DFT results

* amorphous InGaZnO4 (a-InGaZnO4), Ga atom (bonded to 4 O; 3.22 Å from the defect) at an O vacancy holding one H (charge -1; as H on metal; the missing O was bonded to 1 In, 1 Ga and 1 Zn; nearest metals In at 1.9 Å, Ga at 2.1 Å, Zn at 2.1 Å, Ga at 2.8 Å and Ga at 3.2 Å): DFT (r2SCAN) (remark: such values missed their lab check; a learned potential made the glass; it may ionize in a larger cell; metals trap two of the electrons, and in HSE06 such forms are almost never as stable as charge +1) quadrupole coupling C_Q of ⁷¹Ga -19.9 MHz, field-gradient asymmetry η 0.43
* alpha-quartz SiO2, Y substitutional on Si, N↑ − N↓ equivalent to 1 μB at q = 0 and 0 μB at q = -1: DD-r²SCAN (remark: it has rearranged away from the named sites; such values missed their lab check) relaxation energy (charge 0, from the geometry of charge -1) 1.69 eV, relaxation energy (charge -1, from the geometry of charge 0) 3.07 eV